DFT results

## CaPd4Au8 (No. 12), neutral Au vacancy (VAu) (10-fold site), vs. pure elements, 26 atoms/cell
SevenNet-l3i5 (machine-learned potential) results
formation energy: 0.96 eV

## Ta7Mo (P-1), neutral Ta-on-Mo antisite, 32-atom cell, Ta-rich
PET-MAD-S 1.6 (machine-learned potential) results
formation energy: 0.00 eV

## NdFe4P12 (No. 204), neutral Fe vacancy (VFe), vs. pure elements, 34 atoms/cell
PBEsol results
formation energy: 4.13 eV

## SrAu2AgZn2 (No. 164), neutral Sr vacancy (VSr), vs. pure elements, 36 atoms/cell
PET-OMat-S (machine-learned potential) results
formation energy: 3.00 eV

## Na4TiO4 (No. 2), neutral Na vacancy (VNa) (site 3 of 4), vs. pure elements, 36 atoms/cell
PBEsol results
formation energy: 3.96 eV

## La4As2TeS (Imma), neutral La vacancy (next to 3 As, 1 S and 2 Te), 32-atom cell, from the pure elements
PBEsol results
formation energy: 3.47 eV

## ordered Sn0.125Ge0.875 (No. 146), neutral Ge vacancy (VGe) (site 3 of 3), 32-atom host supercell, Ge-rich regime
PBEsol results
formation energy: 0.62 eV

## Ca2IrSn8 (No. 123), neutral Sn vacancy (VSn) (site 2 of 3), vs. pure elements, 33 atoms/cell
r2SCAN results
formation energy: 0.51 eV

## Ta2NbV2N5 (No. 156), neutral N vacancy (Vac_N) (site 4 of 5), vs. pure elements, 40 atoms/cell
PBEsol results
formation energy: 4.54 eV

## Ti4AuSbN2 (P-6m2), neutral N vacancy, 32-atom cell, from the pure elements
PET-MAD-S 1.6 (machine-learned potential) results
formation energy: 4.39 eV

## AsNbO4 (No. 7), neutral O vacancy (VO) (site 1 of 4), vs. pure elements, 24 atoms/cell
MS-PBEl results
remark: doubtful: it includes the strain energy of another functional's geometry
formation energy: 3.77 eV

## CsMg3CdAs3 (No. 25), neutral Mg vacancy (VMg) (site 1 of 3), vs. pure elements, 32 atoms/cell
r2SCAN results
formation energy: 3.28 eV

## Sn3GeSi2 (No. 8), neutral antisite Sn on the Ge sublattice (SnGe) (next to 1 Si and 3 Sn), vs. pure elements, 36 atoms/cell
PET-OMat-S (machine-learned potential) results
formation energy: 0.20 eV

## Ti5Ni5Ge6 (Pm), neutral Ti-on-Ni antisite (site 4 of 4), 32-atom cell, from the pure elements
HSE06 results
remark: doubtful: it includes the strain energy of another functional's geometry
formation energy: -0.42 eV

## Cu6Zn5Ge (No. 10), neutral Cu vacancy (VCu) (next to 4 Cu, 1 Ge and 7 Zn), vs. pure elements, 24 atoms/cell
r2SCAN+SOC results
remark: doubtful: it includes the strain energy of another functional's geometry
formation energy: 0.47 eV

## HfTa4VC4 (P2/m), neutral C vacancy (next to 2 Hf, 3 Ta and 1 V), 30-atom cell, from the pure elements
r2SCAN-L results
remark: doubtful: it includes the strain energy of another functional's geometry
formation energy: 2.25 eV

## CuAsO4 (No. 15), neutral O vacancy (VO) (site 1 of 2), vs. pure elements, 36 atoms/cell
vdW-DF-cx results
remark: doubtful: it includes the strain energy of another functional's geometry
formation energy: 1.62 eV

## CaPd2Zn2 (No. 139), neutral B interstitial (B_i), vs. pure elements, 30 atoms/cell
PBEsol results
formation energy: 0.83 eV

## CoPtNiSi6 (No. 156), neutral Ni vacancy (VNi), vs. pure elements, 36 atoms/cell
MS-PBEl results
formation energy: 2.79 eV

## LaPtBi (No. 186), neutral La vacancy (VLa), vs. pure elements, 54 atoms/cell
BLYP results
remark: doubtful: it includes the strain energy of another functional's geometry
formation energy: 2.00 eV

## Cr2Ru (Fd-3m), neutral Ru vacancy, 24-atom cell, Cr-rich
PBEsol results
formation energy: 4.14 eV

## SrAl3Si (No. 107), neutral Sr vacancy (VSr), vs. pure elements, 45 atoms/cell
r2SCAN results
formation energy: 2.26 eV

## Cd6SeTe5 (No. 1), neutral O interstitial (O_i), vs. pure elements, 24 atoms/cell
r2SCAN results
formation energy: -0.13 eV

## Pb3Sn3SeTe5 (No. 10), neutral Pb vacancy (VPb) (next to 2 Se and 4 Te), vs. pure elements, 24 atoms/cell
PBEsol results
formation energy: 1.34 eV